Within r2SCAN+rVV10, adsorbed GeF₄ on alpha-cristobalite SiO₂(101), 4.9 single SiOH/nm² (non-dissociative adsorption, θ = 0.61 nm⁻²) (remark: this method missed its lab check; at best metastable, as a reacted form is lower in r2SCAN+rVV10) is found to have a ΔE_ads (negative means binding) of -0.64 eV.